Q: What does HSE06 give for carbon at the oxygen position in monoclinic V2O3(SeO3)2 (P2_1/c, no. 14) (Wyckoff position 4e at (0.06, 0.54, 0.84)) (remark: further charges may be stable)?
A: The transition level ε(4+/+) measured from the VBM is 1.87 eV and the transition level ε(4+/+) measured down from the CBM is 1.44 eV.

Task: estimate the r2SCAN with HSE06 band edges result for an iron interstitial in monoclinic zirconia (remark: further charges may be stable).
Answer: transition level ε(+/0) measured from the VBM 4.08 eV, transition level ε(+/0) measured down from the CBM 1.12 eV, transition level ε(0/−) measured from the VBM 4.43 eV, transition level ε(0/−) measured down from the CBM 0.78 eV, transition level ε(−/2−) measured from the VBM 5.17 eV and transition level ε(−/2−) measured down from the CBM 0.03 eV

Q: What does r2SCAN with HSE06 band edges give for Ge on P's site in hexagonal Li3P (P63/mmc)?
A: The transition level ε(0/−) measured from the VBM is 0.84 eV and the transition level ε(0/−) measured down from the CBM is 0.46 eV.

Task: estimate the HSE06 result for Mg on In's site in InBr3 (R-3) (remark: further charges may be stable).
Answer: transition level ε(0/−) measured from the VBM 0.85 eV and transition level ε(0/−) measured down from the CBM 2.95 eV

Q: What does r2SCAN with HSE06 band edges give for a vacant silicon site in monoclinic Cu2ZnSiTeS3 (Cm, no. 8) (remark: further charges may be stable)?
A: The transition level ε(2+/+) measured from the VBM is 0.27 eV and the transition level ε(2+/+) measured down from the CBM is 1.57 eV.

Q: What does HSE06 give for yttrium at the hafnium position adjacent to yttrium at the hafnium position in monoclinic hafnium oxide?
A: The transition level ε(0/−) measured from the VBM is 0.67 eV, the transition level ε(0/−) measured down from the CBM is 5.02 eV, the transition level ε(−/2−) measured from the VBM is 0.79 eV and the transition level ε(−/2−) measured down from the CBM is 4.89 eV.

Q: What does HSE06 give for a vacant boron site in orthorhombic Bi3B5O12 (Pnma, no. 62) (8d site (0.13, 0.6, 0.23))?
A: The transition level ε(+/0) measured from the VBM is 1.13 eV, the transition level ε(+/0) measured down from the CBM is 3.56 eV, the transition level ε(0/−) measured from the VBM is 1.30 eV, the transition level ε(0/−) measured down from the CBM is 3.39 eV, the transition level ε(−/3−) measured from the VBM is 1.60 eV and the transition level ε(−/3−) measured down from the CBM is 3.10 eV.

Task: estimate the r²SCAN result for a hydrogen interstitial in gallium arsenide.
Answer: transition level ε(+/−) measured from the VBM 0.70 eV

Task: estimate the r2SCAN+rVV10 with HSE06 band edges result for magnesium at the aluminum position in rhombohedral CdAl4Sb4S (R3m, no. 160) (site 3a: 0 0 0.39) (remark: further charges may be stable).
Answer: transition level ε(0/−) measured from the VBM 0.10 eV and transition level ε(0/−) measured down from the CBM 1.25 eV

Task: estimate the PBE0 result for a vacant germanium site in argutite (germanium dioxide) (remark: v_Ge(-4) may not be converged; v_Ge can rearrange into a lower defect).
Answer: transition level ε(3−/4−) measured from the VBM 2.42 eV

Task: estimate the HSE06 result for vanadium at the hafnium position in 1T-hafnium disulfide.
Answer: transition level ε(0/−) measured from the VBM 0.48 eV and transition level ε(0/−) measured down from the CBM 1.38 eV

Task: estimate the r2SCAN with HSE06 band edges result for interstitial zinc in tetragonal Zn3BeS4 (I-42m, no. 121) (remark: further charges may be stable).
Answer: transition level ε(2+/+) measured from the VBM 2.64 eV, transition level ε(2+/+) measured down from the CBM 1.36 eV, transition level ε(+/0) measured from the VBM 2.65 eV, transition level ε(+/0) measured down from the CBM 1.35 eV, transition level ε(0/2−) measured from the VBM 3.48 eV and transition level ε(0/2−) measured down from the CBM 0.52 eV

Task: estimate the r2SCAN with HSE06 band edges result for lithium at the calcium position in titanite-type CaGe2O5 (C2/c, no. 15) (remark: further charges may be stable).
Answer: transition level ε(0/−) measured from the VBM 1.39 eV and transition level ε(0/−) measured down from the CBM 3.23 eV

Q: What does r2SCAN with HSE06 band edges give for O vacancy in BaBe2Si2O7 (Pmn21) (site 4b at 0.13 0.73 0.86) (remark: further charges may be stable)?
A: The transition level ε(2+/0) measured from the VBM is 3.63 eV and the transition level ε(2+/0) measured down from the CBM is 4.01 eV.

Q: What does r2SCAN with HSE06 band edges give for Al on Cu's site in Cu2Al2TeSe3 (C2) (remark: further charges may be stable)?
A: The transition level ε(2+/0) measured from the VBM is 1.37 eV and the transition level ε(2+/0) measured down from the CBM is 0.72 eV.

Q: What does r2SCAN+rVV10 with HSE06 band edges give for chlorine at the oxygen position in orthorhombic tin monoxide (Pmn2_1, no. 31) (remark: further charges may be stable)?
A: The transition level ε(+/−) measured from the VBM is 1.64 eV and the transition level ε(+/−) measured down from the CBM is 0.44 eV.

Task: estimate the HSE06 result for Mg on Sc's site in Ba2Sc2(B2O5)(BO3)2 (C2/c) (site 4a at 0 0 0) (remark: further charges may be stable).
Answer: transition level ε(0/−) measured from the VBM 0.63 eV and transition level ε(0/−) measured down from the CBM 4.69 eV

Task: estimate the r²SCAN result for a gold substitutional adjacent to a phosphorus substitutional in silicon (remark: at or just beyond a band edge in HSE06).
Answer: transition level ε(2+/+) measured from the VBM -0.17 eV and transition level ε(−/2−) measured from the VBM 0.99 eV

Task: estimate the HSE06 result for a vacant bromine site in monoclinic RbTi2Br9 (P2/c, no. 13) (Wyckoff site 4g, x = 0.29, y = 0.4, z = 0.45).
Answer: transition level ε(+/0) measured from the VBM 1.61 eV and transition level ε(+/0) measured down from the CBM 1.08 eV

Task: estimate the DD-RSH-CAM result for a vacant selenium site in tetragonal Cd4TeSeS2 (I-42m, no. 121) (remark: further charges may be stable).
Answer: transition level ε(2+/0) measured from the VBM 1.28 eV and transition level ε(2+/0) measured down from the CBM 0.75 eV

Task: estimate the r2SCAN with HSE06 band edges result for a vacant arsenic site in cubic sodium thioarsenite (P2_13, no. 198) (remark: further charges may be stable).
Answer: transition level ε(+/−) measured from the VBM 1.64 eV, transition level ε(+/−) measured down from the CBM 1.79 eV, transition level ε(2−/3−) measured from the VBM 2.54 eV and transition level ε(2−/3−) measured down from the CBM 0.89 eV

Task: estimate the r2SCAN+rVV10 with HSE06 band edges result for fluorine at the sulfur position in monoclinic PdGeS3 (C2/m, no. 12) (4i site at (0.13, 0, 0.97)).
Answer: transition level ε(+/0) measured from the VBM 1.41 eV, transition level ε(+/0) measured down from the CBM 0.81 eV, transition level ε(0/−) measured from the VBM 1.52 eV and transition level ε(0/−) measured down from the CBM 0.70 eV

Task: estimate the r2SCAN+rVV10 with HSE06 band edges result for a hydrogen interstitial in B1 lead telluride.
Answer: transition level ε(+/−) measured from the VBM 0.78 eV and transition level ε(+/−) measured down from the CBM 0.36 eV

Task: estimate the r2SCAN+rVV10 with HSE06 band edges result for H on S's site in 2H-MoS2 (P63/mmc).
Answer: transition level ε(+/0) measured from the VBM 0.28 eV, transition level ε(+/0) measured down from the CBM 1.19 eV, transition level ε(0/−) measured from the VBM 0.84 eV and transition level ε(0/−) measured down from the CBM 0.64 eV

Q: What does HSE06 give for N on O's site in MgGa4O7 (C2/c) (site 8f at 0.2 0.44 0.06) (remark: further charges may be stable)?
A: The transition level ε(0/−) measured from the VBM is 2.28 eV and the transition level ε(0/−) measured down from the CBM is 2.22 eV.

Q: What does HSE06 give for a vacant arsenic site in chalcopyrite MgSnAs2 (I-42d, no. 122)?
A: The transition level ε(+/0) measured from the VBM is 0.61 eV, the transition level ε(+/0) measured down from the CBM is 0.69 eV, the transition level ε(0/−) measured from the VBM is 0.86 eV and the transition level ε(0/−) measured down from the CBM is 0.44 eV.

Task: estimate the DD-RSH-CAM result for In on Zn's site in ZnPtF6 (R-3) (remark: further charges may be stable).
Answer: transition level ε(+/0) measured from the VBM 5.12 eV and transition level ε(+/0) measured down from the CBM 2.37 eV

Q: What does r2SCAN with HSE06 band edges give for interstitial Zr in Hf3ZrO8 (P-1) (remark: further charges may be stable)?
A: The transition level ε(+/0) measured from the VBM is 4.22 eV, the transition level ε(+/0) measured down from the CBM is 1.29 eV, the transition level ε(0/2−) measured from the VBM is 5.12 eV and the transition level ε(0/2−) measured down from the CBM is 0.39 eV.

Task: estimate the r2SCAN+rVV10 with HSE06 band edges result for a vacant magnesium site in tetragonal MgHgTe2 (I-42d, no. 122) (remark: further charges may be stable).
Answer: transition level ε(2+/0) measured from the VBM 0.32 eV, transition level ε(2+/0) measured down from the CBM 1.31 eV, transition level ε(0/−) measured from the VBM 0.64 eV, transition level ε(0/−) measured down from the CBM 0.99 eV, transition level ε(−/2−) measured from the VBM 0.64 eV and transition level ε(−/2−) measured down from the CBM 0.99 eV

Task: estimate the DD-RSH-CAM result for a vacant hydrogen site in tetragonal K2MgH4 (I4/mmm, no. 139) (Wyckoff position 4e at (0, 0, 0.15)).
Answer: transition level ε(+/0) measured from the VBM 3.71 eV, transition level ε(+/0) measured down from the CBM 2.40 eV, transition level ε(0/−) measured from the VBM 5.11 eV and transition level ε(0/−) measured down from the CBM 1.00 eV

Q: What does HSE06 give for V on In's site in wurtzite InN (P63mc) (remark: further charges may be stable)?
A: The transition level ε(2+/+) measured from the VBM is 0.66 eV, the transition level ε(2+/+) measured down from the CBM is 0.02 eV, the transition level ε(+/0) measured from the VBM is 0.67 eV and the transition level ε(+/0) measured down from the CBM is 0.00 eV.

Task: estimate the r2SCAN with HSE06 band edges result for F on O's site in In2SnO5 (Cmcm) (site 8f at 0 0.05 0.12).
Answer: transition level ε(+/0) measured from the VBM 2.89 eV and transition level ε(+/0) measured down from the CBM 0.03 eV